[HISS] an interstitial O2 molecule in amorphous In-Ga oxide (In:Ga = 1:2), at a site beside a void where it rests at charge 0 as a triplet O2 molecule, with O bonded to no metal, and O bonded to no metal (remark: a learned potential made the glass; not checked against measurements, and a related check on crystals missed; one site in one model; includes a lasting rearrangement of the glass): effective correlation energy U = 0.23 eV
[r2SCAN] threefold-coordinated Ge atom bonded to three Si atoms near the interface of strain-relaxed Si₀.₇₅Ge₀.₂₅(001) with SiO₂, in the Si₀.₇₅Ge₀.₂₅, 0.6 Å away from interface 2 (remark: one site in one model; the same calculation in HSE06 failed its lab check on Si and SiC): effective correlation energy U_eff at charge state 0 = 0.89 eV
[HSE06] an interstitial O2 molecule in amorphous In-Zn oxide (In:Zn = 1:3), at a site beside a void where it rests at charge 0 as a triplet O2 molecule, with O bonded to no metal, and O bonded to no metal (remark: a learned potential made the glass; not checked against measurements, and a related check on crystals missed; one site in one model): effective correlation energy U = -0.07 eV
[HSE06] missing O atom near the interface of amorphous Al₂O₃ with amorphous SiO₂, distance to interface 1 = 4.4 Å, in a-Al₂O₃, Al coordination number 3 (remark: one site in one model; this method missed its lab check): effective correlation energy U_eff at charge state -1 = -0.24 eV
[HSE06 (relaxed in HSE06)] peroxy linkage formed by self-trapped holes (charge state +2) in an amorphous oxide of In and Zn in the atomic ratio 1:2, average over sites at the VBM (remark: a learned potential made the glass; not checked against measurements, and a related check on crystals missed): effective correlation energy U = -0.65 eV
[TASK] interface-adjacent H interstitial at the coherent Al₀.₅Ga₀.₅N/GaN(0001) heterointerface, in the GaN layer, 5.3 Å from its Ga-polar (0001) boundary with Al₀.₅Ga₀.₅N (interface 1), +1 state bonded to 1 N, -1 state to 3 Ga (remark: one site in one model; the same calculation in HSE06 missed its lab check): effective correlation energy U_eff at charge state 0 = -1.98 eV
[HSE06] self-trapped holes (a peroxide at charge +2) in amorphous Ga-Zn oxide (Ga:Zn = 2:1), on atoms within a few Å of an O site at the top of the valence band, originally bonded to Ga at 1.82 Å, Zn at 1.90 Å, Zn at 1.93 Å (remark: a learned potential made the glass; not checked against measurements, and a related check on crystals missed; a single hole may be bound too weakly; one site in one model): effective correlation energy U = -0.78 eV
[HSE06] O-vacancy defect near the Hf₀.₅Zr₀.₅O₂(100) (orthorhombic)/SiO₂ (amorphous) interface, distance to interface 2 = 4.6 Å, in a-SiO₂, Si coordination number 2 (remark: one site in one model; not converged with the cell's size; this method missed its lab check): effective correlation energy U_eff at charge state +1 = -2.92 eV
[HSE06] interstitial O₂ in amorphous In-Ga-O (In:Ga = 1:1), next to a void, where at charge 0 it settles as molecular O₂ in the triplet state, both O atoms lacking bonds to metal cations (remark: a learned potential made the glass; not checked against measurements, and a related check on crystals missed; one site in one model): effective correlation energy U = 0.59 eV
[HISS] N-vacancy defect near the interface between Si₃N₄ and Si(111), distance to interface 2 = 3.6 Å, in a-Si₃N₄, Si coordination number 3 (remark: one site in one model; includes a wider rearrangement of the stack; the carrier is trapped on other atoms nearby; its rebonding leaves an atom further out short of a bond; not converged with the cell's size; the same calculation in HSE06 missed its lab check): effective correlation energy U_eff at charge state +2 = -0.11 eV, effective correlation energy U_eff at charge state +1 = 1.65 eV, effective correlation energy U_eff at charge state 0 = -0.38 eV
[HISS] O interstitial in amorphous In-Ga-Zn-O (In:Ga:Zn = 3:2:1), site with a peroxide configuration at q = 0, one O bonded to two In (2.10, 2.12 Å), the other to Zn (2.18 Å) and In (2.21 Å) (remark: a learned potential made the glass; not checked against measurements, and a related check on crystals missed; a single hole may be bound too weakly; one site in one model; a lower form of another sort isn't counted): effective correlation energy U = -0.98 eV
[DD-PBE0] molecular O₂ trapped interstitially in an amorphous In/Ga/Zn oxide, In:Ga:Zn = 2:1:1, void-edge site that at charge 0 holds triplet O₂ bound end-on to In, O–In = 2.43 Å, distal O not bonded to a metal (remark: a learned potential made the glass; not checked against measurements, and a related check on crystals missed; one site in one model): effective correlation energy U = 0.61 eV
[HISS] near-interface Si_C defect in SiO₂/4H-SiC(1-100), 0.2 Å deep in the a-SiO₂ layer measured from interface 1, bonded to 1 O and 3 Si (remark: one site in one model; the same calculation in HSE06 missed its lab check): effective correlation energy U_eff at charge state 0 = 3.48 eV, effective correlation energy U_eff at charge state -1 = 0.44 eV
[TASK] interstitial H near the interface of HfO2/SiO2 on Si0.75Ge0.25(001) strained to Si, 0.7 Å into the amorphous SiO2 from interface 4, the lower (001) face of Si0.75Ge0.25 against SiO2, bonded to 1 O at charge +1, bonded to 1 Si at charge -1 (remark: one site in one model; the defect moves or rebonds away from this site; not converged with the cell's size; its depth differs with its charge; the same calculation in HSE06 missed its lab check): effective correlation energy U_eff at charge state 0 = -1.70 eV
[DD-PBE0] interstitial O in amorphous In-Ga-Zn oxide (In:Ga:Zn = 4:2:3), at a site where it rests at charge 0 as a peroxide ion, with O bonded to Ga at 1.96 Å, Zn at 2.07 Å, and O bonded to Zn at 2.19 Å, In at 2.29 Å, In at 2.37 Å (remark: a learned potential made the glass; not checked against measurements, and a related check on crystals missed; a single hole may be bound too weakly; one site in one model): effective correlation energy U = -1.45 eV
[HSE06] peroxy linkage formed by self-trapped holes (charge state +2) in an amorphous oxide of In and Ga in the atomic ratio 3:1, within a few Å of an O site at EV, initial d(O–In) = 2.01, 2.09, 2.11 Å (remark: a learned potential made the glass; not checked against measurements, and a related check on crystals missed; a single hole may be bound too weakly; one site in one model): effective correlation energy U = -0.74 eV
[r2SCAN] N occupying the oxygen site in a-Ga₂O₃, site: O, original bonds: O–Ga 1.82 Å, O–Ga 1.84 Å, O–Ga 1.89 Å (remark: a learned potential made the glass; not checked against measurements, and a related check on crystals missed; a single hole may be bound too weakly; one site in one model): effective correlation energy U = -0.24 eV
[HSE06] interstitial O in amorphous In-Zn oxide (In:Zn = 1:5), at a site where it rests at charge 0 as a peroxide ion, with O bonded to Zn at 2.05 Å, In at 2.39 Å, and O bonded to Zn at 2.03 Å, Zn at 2.22 Å (remark: a learned potential made the glass; not checked against measurements, and a related check on crystals missed; a single hole may be bound too weakly; one site in one model): effective correlation energy U = -1.06 eV
[HSE06 (relaxed in HSE06)] O interstitial in amorphous In-Ga-Zn-O (In:Ga:Zn = 1:3:6), at a site where it rests at charge 0 as a peroxide ion, with O bonded to Ga at 1.92 Å, Zn at 2.02 Å, and O bonded to Zn at 2.05 Å, Zn at 2.06 Å, In at 2.65 Å (remark: a learned potential made the glass; not checked against measurements, and a related check on crystals missed; one site in one model): effective correlation energy U = -0.56 eV
[HSE06 (relaxed in HSE06)] O interstitial in amorphous In-Ga-Zn-O (In:Ga:Zn = 2:3:1), at a site where it rests at charge 0 as a peroxide ion, with O bonded to Ga at 1.93 Å, In at 2.18 Å, In at 2.41 Å, and O bonded to Ga at 2.04 Å, Ga at 2.25 Å (remark: a learned potential made the glass; not checked against measurements, and a related check on crystals missed; one site in one model): effective correlation energy U = -0.55 eV
[HSE06] missing O atom near the interface of amorphous Al₂O₃ with amorphous InGa₃Zn₂O₈, distance to interface 1 = 0.7 Å, in a-Al₂O₃, Al coordination number 3 (remark: one site in one model; a lower structure may be missing; this method missed its lab check): effective correlation energy U_eff at charge state +1 = -1.22 eV
[HSE06] O vacancy near the interface of monoclinic HfO₂(001) on amorphous SiO₂, distance to interface 1 = 3.4 Å, in a-SiO₂, Si coordination number 2 (remark: one site in one model; this method missed its lab check): effective correlation energy U_eff at charge state +1 = -0.66 eV, effective correlation energy U_eff at charge state 0 = 3.96 eV, effective correlation energy U_eff at charge state -1 = -0.17 eV
[HISS] unsaturated bond on a Si atom bonded to three other Si atoms, close to the interface of HfO₂ on Si(001), 0.7 Å from the bottom HfO₂/Si(001) interface (interface 2), on the Si side (remark: one site in one model; the same calculation in HSE06 failed its lab check): effective correlation energy U_eff at charge state 0 = 0.27 eV
[HSE06] an As vacancy near the interface of Al2O3 on cation-terminated In0.5Ga0.5As(001), 7.9 Å into the In0.5Ga0.5As from interface 2, the lower cation-terminated (001) face of In0.5Ga0.5As against Al2O3, at a site bonded to 2 Ga + 2 In (remark: one site in one model; includes a wider rearrangement of the stack; this method missed its lab check): effective correlation energy U_eff at charge state -1 = 0.47 eV
[HISS] self-trapped hole center in the peroxide configuration (q = +2) in amorphous In-Ga-Zn oxide (1:4:1 cation ratio), on atoms within a few Å of an O site at the VBM, initially bonded to Ga (1.82 Å), Zn (2.00 Å) and In (2.12 Å) (remark: a learned potential made the glass; not checked against measurements, and a related check on crystals missed; a single hole may be bound too weakly; one site in one model): effective correlation energy U = -0.20 eV
[r2SCAN] O interstitial in amorphous In-Ga-Zn-O (In:Ga:Zn = 3:1:1), site relaxing to a peroxide at q = 0, with O–Zn = 1.97 Å and O–Ga = 2.04 Å on one O, O–In = 2.09 and 2.19 Å on the other (remark: a learned potential made the glass; not checked against measurements, and a related check on crystals missed; a single hole may be bound too weakly; one site in one model): effective correlation energy U = -1.02 eV
[HSE06 (relaxed in HSE06)] N_O in amorphous In-Ga-Zn-O (In:Ga:Zn = 1:3:2), O site, first coordination shell in the undefected structure: 2 Ga (1.86, 1.89 Å) + 1 In (2.19 Å) (remark: a learned potential made the glass; not checked against measurements, and a related check on crystals missed; one site in one model; includes a lasting rearrangement of the glass): effective correlation energy U = -0.93 eV
[HSE06] an O vacancy near the interface of amorphous SiO2 on amorphous InGaZnO4 (model 2), 1.7 Å into the amorphous SiO2 from interface 1, at a site bonded to 2 Si (remark: one site in one model; a nearby site is lower; a lower state of another sort isn't counted; includes a wider rearrangement of the stack; not converged with the cell's size; this method missed its lab check): effective correlation energy U_eff at charge state +1 = -0.77 eV
[TASK] near-interface H_i at the GaN(0001)/Al₂O₃ interface, in the GaN layer, 2.5 Å from its Ga-polar (0001) boundary with Al₂O₃ (interface 1), +1 state bonded to 1 N, -1 state to 2 Ga (remark: one site in one model; its depth differs with its charge; the same calculation in HSE06 missed its lab check): effective correlation energy U_eff at charge state 0 = -2.69 eV
[HSE06 (relaxed in HSE06)] N_O in low-density a-InGaZnO₄ (5.24 g/cm³), O site originally coordinated by Ga (1.87 Å) and two In (2.11 and 2.15 Å) (remark: a learned potential made the glass; not checked against measurements, and a related check on crystals missed; one site in one model): effective correlation energy U = -0.38 eV
[HSE06] V_N near the interfaces of SiO₂ on polar-terminated GaN, 1.3 Å into the GaN from interface 1 (Ga-face (0001) GaN against SiO₂), site bonded to 4 Ga (remark: one site in one model; the defect moves or rebonds away from this site; includes a wider rearrangement of the stack; this method missed its lab check): effective correlation energy U_eff at charge state 0 = 0.24 eV, effective correlation energy U_eff at charge state -1 = 1.31 eV, effective correlation energy U_eff at charge state -2 = -0.12 eV
[HSE06 (relaxed in HSE06)] N_O in amorphous In-Ga-Zn-O (In:Ga:Zn = 1:2:1), site: O, original bonds: O–Ga 1.82 Å, O–Ga 1.85 Å, O–Ga 2.09 Å (remark: a learned potential made the glass; not checked against measurements, and a related check on crystals missed; one site in one model; includes a lasting rearrangement of the glass): effective correlation energy U = -0.73 eV